DFT results

Calculations on an ordered monolayer of the phosphonic acid C4H11O3P (R-PO(OH)2 → RPO3H* + ½ H2, R = butyl) on adsorbate-free Co(0001) surface (grafting density 3.17 molecules/nm², 1 per simulation cell) with rev-vdW-DF2 (remark: this kind of calculation missed its lab check) yield a monolayer thickness (from the uncoated surface's top atom to the molecules', not counting H) of 5.3 Å.
Calculations on an ordered monolayer of the thiol C12H26S (R-SH → RS* + H*, R = dodecyl, H* on a surface anion) on bare monoclinic HfO2(-111) (4.58 molecules per nm², 2 per cell) with rev-vdW-DF2 (remark: this kind of calculation missed its lab check; protons moved, so the layer isn't quite the equation's product) yield a monolayer thickness (from the uncoated surface's top atom to the molecules', not counting H) of 13.2 Å.
With rev-vdW-DF2, we obtain for an ordered monolayer of the silanetriol C12H28O3Si (O-H* + R-Si(OH)3 → O-Si(OH)2R* + H2O, R = dodecyl) on (0001) face of beta-Si3N4 covered with 6.0 OH and 6.0 NH per nm² (grafting density 4 molecules/nm², 2 per simulation cell) (remark: this kind of calculation missed its lab check; the silanes aren't cross-linked) a monolayer thickness (from the uncoated surface's top atom to the molecules', not counting H) of 17.0 Å.
With rev-vdW-DF2, we obtain for an ordered monolayer of the thiol C6H5F9S (R-SH → RS* + H*, R = 1H,1H,2H,2H-perfluorohexyl, H* on a surface anion) on clean α-Al2O3(0001) surface (grafting density 3.41 molecules/nm², 2 per simulation cell) (remark: this kind of calculation missed its lab check) a monolayer thickness (from the uncoated surface's top atom to the molecules', not counting H) of 8.4 Å.
With rev-vdW-DF2, we obtain for an ordered monolayer of the carboxylic acid C19H38O2 (R-COOH → RCOO* + H*, R = octadecyl, H* on a surface anion) on bare Cu2O(111) (3.23 molecules per nm², 1 per cell) (remark: this kind of calculation missed its lab check; a non-stoichiometric surface may be more stable; protons moved, so the layer isn't quite the equation's product; includes a rearrangement of the surface) a monolayer thickness (from the uncoated surface's top atom to the molecules', not counting H) of 16.6 Å.
Calculations on an ordered monolayer of the silanetriol C12H28O3Si (O-H* + R-Si(OH)3 → O-Si(OH)2R* + H2O, R = dodecyl) on α-quartz SiO2(0001) slab with a geminal hydroxyl coverage of 9.7 OH/nm² (grafting density 3.25 molecules/nm², 2 per simulation cell) with rev-vdW-DF2 (remark: this kind of calculation missed its lab check; the silanes aren't cross-linked) yield a monolayer thickness (from the uncoated surface's top atom to the molecules', not counting H) of 11.1 Å.
Calculations on an ordered monolayer of the amine C4H11N (R-NH2 → RNH2*, R = butyl) on adsorbate-free Cu(100) surface (grafting density 3.94 molecules/nm², 1 per simulation cell) with rev-vdW-DF2 (remark: this kind of calculation missed its lab check) yield a monolayer thickness (from the uncoated surface's top atom to the molecules', not counting H) of 5.3 Å.
With rev-vdW-DF2, we obtain for an ordered monolayer of the thiol C11H24OS (R-SH → RS* + ½ H2, R = 11-hydroxyundecyl) on adsorbate-free W(110) surface (grafting density 4.04 molecules/nm², 2 per simulation cell) (remark: this kind of calculation missed its lab check) a monolayer thickness (from the uncoated surface's top atom to the molecules', not counting H) of 12.5 Å.
With rev-vdW-DF2, we obtain for an ordered monolayer of the phosphonic acid C11H25O3P (R-PO(OH)2 → RPO3H* + ½ H2, R = undecyl) on adsorbate-free Ru(0001) surface (grafting density 3.17 molecules/nm², 1 per simulation cell) (remark: this kind of calculation missed its lab check) a monolayer thickness (from the uncoated surface's top atom to the molecules', not counting H) of 11.1 Å.
With rev-vdW-DF2, we obtain for an ordered monolayer of the amine C4H11N (R-NH2 → RNH2*, R = butyl) on pristine anatase TiO2(101) (grafting density 5.17 molecules/nm², 2 per simulation cell) (remark: this kind of calculation missed its lab check) a monolayer thickness (from the uncoated surface's top atom to the molecules', not counting H) of 6.1 Å.
Calculations on an ordered monolayer of the thiol C2H6S (R-SH → RS* + ½ H2, R = ethyl) on bare Au(111) (3.92 molecules per nm², 2 per cell) with rev-vdW-DF2 (remark: this kind of calculation missed its lab check; without the metal adatoms that real thiolates bind; without the herringbone reconstruction) yield a monolayer thickness (from the uncoated surface's top atom to the molecules', not counting H) of 3.9 Å.
With rev-vdW-DF2, we obtain for an ordered monolayer of the phosphonic acid C4H11O3P (R-PO(OH)2 → RPO3H* + H*, R = butyl, H* on a surface anion) on pristine m-ZrO2(-111) (grafting density 2.25 molecules/nm², 1 per simulation cell) (remark: this kind of calculation missed its lab check; protons moved, so the layer isn't quite the equation's product) a monolayer thickness (from the uncoated surface's top atom to the molecules', not counting H) of 3.5 Å.
Calculations on an ordered monolayer of the alkyne C8H6 (Si-H* + R-C≡CH → Si-CH=CHR*, R = phenyl) on dimerized Si(100)-(2×1) with each dimer atom's dangling bond saturated by one H (grafting density 3.38 molecules/nm², 2 per simulation cell) with rev-vdW-DF2 (remark: this kind of calculation missed its lab check) yield a monolayer thickness (from the uncoated surface's top atom to the molecules', not counting H) of 6.0 Å.
Calculations on an ordered monolayer of the phosphonic acid C6H7O3P (R-PO(OH)2 → RPO3* + H2, R = phenyl) on bare TiN(100) (3.2 molecules per nm², 2 per cell) with rev-vdW-DF2 (remark: this kind of calculation missed its lab check) yield a monolayer thickness (from the uncoated surface's top atom to the molecules', not counting H) of 7.0 Å.
With rev-vdW-DF2, we obtain for an ordered monolayer of the carboxylic acid C13H10O2 (R-COOH → RCOO* + ½ H2, R = biphenyl-4-yl) on adsorbate-free Mo(110) surface (grafting density 3.58 molecules/nm², 1 per simulation cell) (remark: this kind of calculation missed its lab check; a carboxylate has bent over, and binds through its carbon too) a monolayer thickness (from the uncoated surface's top atom to the molecules', not counting H) of 8.4 Å.
With rev-vdW-DF2, we obtain for an ordered monolayer of the thiol C10H5F17S (R-SH → RS* + H*, R = 1H,1H,2H,2H-perfluorodecyl, H* on a surface anion) on pristine m-WO3(001) (grafting density 3.69 molecules/nm², 2 per simulation cell) (remark: this kind of calculation missed its lab check; protons moved, so the layer isn't quite the equation's product) a monolayer thickness (from the uncoated surface's top atom to the molecules', not counting H) of 13.1 Å.
With rev-vdW-DF2, we obtain for an ordered monolayer of the phosphonic acid C4H11O3P (R-PO(OH)2 → RPO3H* + ½ H2, R = butyl) on adsorbate-free Ag(111) surface (grafting density 4.63 molecules/nm², 1 per simulation cell) (remark: this kind of calculation missed its lab check) a monolayer thickness (from the uncoated surface's top atom to the molecules', not counting H) of 7.2 Å.
Calculations on an ordered monolayer of the phosphonic acid C12H27O3P (R-PO(OH)2 → RPO3H* + ½ H2, R = dodecyl) on adsorbate-free Ir(111) surface (grafting density 5.24 molecules/nm², 1 per simulation cell) with rev-vdW-DF2 (remark: this kind of calculation missed its lab check) yield a monolayer thickness (from the uncoated surface's top atom to the molecules', not counting H) of 18.3 Å.
Calculations on an ordered monolayer of the alkene C13H26 (Ge-H* + R-CH=CH2 → Ge-CH2CH2R*, R = undecyl) on Ge(100)-(2×1), with one H on each dimer atom (3.13 molecules per nm², 1 per cell) with rev-vdW-DF2 (remark: this kind of calculation missed its lab check) yield a monolayer thickness (from the uncoated surface's top atom to the molecules', not counting H) of 10.3 Å.